Simulation summary

Compound; Symmetry; Case; observed; Method; Result
CsSnCl3; R3m; -; CsSnCl3 (monoclinic, P21/c): density 3.46 g/cm³ (single crystal, X-ray density); r2SCAN+rVV10; "density 3.50 g/cm³; cohesive energy 3.33 eV/atom"
strontium thioaluminate; No. 82; -; -; r2SCAN meta-GGA; "density 2.63 g/cm³; energy above competing phases 61 meV/atom; cohesive energy 4.61 eV/atom"
CsBeBN2; No. 69; -; -; r2SCAN+rVV10; "density 4.08 g/cm³; energy above competing phases -7 meV/atom; cohesive energy 5.15 eV/atom"
Cs3InI4; No. 160; spin-paired calculation; -; r2SCAN+rVV10; "density 4.68 g/cm³; cohesive energy 2.79 eV/atom"
La3WO6Cl3; No. 176; -; -; r2SCAN meta-GGA; "density 6.34 g/cm³; energy above competing phases -38 meV/atom; cohesive energy 6.35 eV/atom"
Pd8Zn2P; No. 123; -; -; r2SCAN meta-GGA; "density 10.43 g/cm³; energy above competing phases 26 meV/atom; cohesive energy 3.99 eV/atom; states at Fermi level 0.57 per eV per atom"
TiNF; Pmmn; -; -; r2SCAN+D4; density 3.90 g/cm³
Ca2ErCu3; No. 156; -; -; r2SCAN meta-GGA; "density 4.78 g/cm³; energy above competing phases 85 meV/atom; states at Fermi level 0.67 per eV per atom"
SrZnCl4; I41/a; -; -; r2SCAN+rVV10; "density 3.28 g/cm³; energy above competing phases -9 meV/atom; cohesive energy 3.67 eV/atom"
ZrBeSi; No. 194; -; density 4.95 g/cm³ (filled NiAs type, X-ray diffraction); r2SCAN+rVV10; "density 4.91 g/cm³; energy above competing phases -105 meV/atom; cohesive energy 5.69 eV/atom; states at Fermi level 0.12 per eV per atom"
Zn2Al2S5; C2; -; -; r2SCAN+rVV10; "density 3.13 g/cm³; energy above competing phases 39 meV/atom; cohesive energy 4.04 eV/atom"
YCu2HgP2; No. 164; -; -; r2SCAN meta-GGA; "density 7.19 g/cm³; cohesive energy 3.72 eV/atom; states at Fermi level 0.613 per eV per atom"
LiHf2Te3; P63/mmc; -; -; r2SCAN+rVV10; "density 8.73 g/cm³; energy above competing phases 31 meV/atom; cohesive energy 4.68 eV/atom; states at Fermi level 0.39 per eV per atom"
Th2HfTe3S3; No. 189; -; -; r2SCAN+rVV10; "density 8.44 g/cm³; cohesive energy 5.62 eV/atom"
Cu2CdI4; No. 121; -; -; optB86b-vdW; "density 5.50 g/cm³; energy above competing phases 24 meV/atom"
Ni3Sn-type ZrNi3; -; -; density 8.3 g/cm³; r2SCAN meta-GGA; "density 8.65 g/cm³; energy above competing phases -33 meV/atom; cohesive energy 5.35 eV/atom; states at Fermi level 0.33 per eV per atom"
NaLu3C; P-3m1; -; -; r2SCAN+rVV10; "density 7.50 g/cm³; energy above competing phases 54 meV/atom; cohesive energy 4.76 eV/atom; states at Fermi level 0.61 per eV per atom"
Ra3ScPo2S3; No. 129; -; -; r2SCAN+rVV10; "density 6.49 g/cm³; energy above competing phases 87 meV/atom; cohesive energy 4.50 eV/atom"
ZnTeO4; No. 14; -; -; r2SCAN+rVV10; "density 6.37 g/cm³; energy above competing phases -28 meV/atom; cohesive energy 3.92 eV/atom"
Cu3Zn2S4; No. 6; -; -; r2SCAN meta-GGA; "density 4.69 g/cm³; energy above competing phases 30 meV/atom; cohesive energy 3.49 eV/atom; states at Fermi level 0.31 per eV per atom"
CaPd6Bi; Fm-3m; -; -; r2SCAN meta-GGA; "density 10.84 g/cm³; energy above competing phases -12 meV/atom; cohesive energy 4.04 eV/atom; states at Fermi level 0.27 per eV per atom"
Zr2Pb2C; P-3m1; -; -; r2SCAN meta-GGA; "density 8.92 g/cm³; energy above competing phases 137 meV/atom; cohesive energy 5.43 eV/atom; states at Fermi level 0.77 per eV per atom"
Y5Pd2Tl; No. 123; -; -; r2SCAN meta-GGA; "density 6.93 g/cm³; energy above competing phases 78 meV/atom; cohesive energy 4.41 eV/atom; states at Fermi level 0.57 per eV per atom"
barium peroxide; No. 62; -; BaO2 (tetragonal, I4/mmm): density 5.43 g/cm³; r2SCAN meta-GGA; "density 5.62 g/cm³; cohesive energy 4.64 eV/atom"
ErCu2Ga2; No. 139; -; -; r2SCAN meta-GGA; "density 8.69 g/cm³; energy above competing phases 19 meV/atom; states at Fermi level 0.45 per eV per atom"
TlPbLaF6; No. 174; -; -; r2SCAN meta-GGA; "density 7.57 g/cm³; energy above competing phases 8 meV/atom; cohesive energy 4.83 eV/atom"
BaSm2PtO5; No. 127; -; -; r2SCAN meta-GGA; "density 8.96 g/cm³; energy above competing phases -33 meV/atom"
ZrFe2Ge2; No. 139; -; -; r2SCAN meta-GGA; "density 7.51 g/cm³; energy above competing phases 50 meV/atom; cohesive energy 4.91 eV/atom; states at Fermi level 0.27 per eV per atom"
ScIr3B; No. 221; -; -; r2SCAN meta-GGA; "density 15.05 g/cm³; energy above competing phases 92 meV/atom; cohesive energy 7.02 eV/atom; states at Fermi level 0.42 per eV per atom"
SrThSc2Si2; No. 129; -; -; r2SCAN meta-GGA; "density 5.05 g/cm³; energy above competing phases 71 meV/atom; cohesive energy 4.77 eV/atom; states at Fermi level 0.44 per eV per atom"
SrFe2P2; I4/mmm; -; -; r2SCAN meta-GGA; "density 4.90 g/cm³; energy above competing phases -93 meV/atom; cohesive energy 4.37 eV/atom; states at Fermi level 0.14 per eV per atom"
PrCoSb2; P4/nmm; -; -; r2SCAN meta-GGA; "density 7.64 g/cm³; energy above competing phases 87 meV/atom; states at Fermi level 0.38 per eV per atom"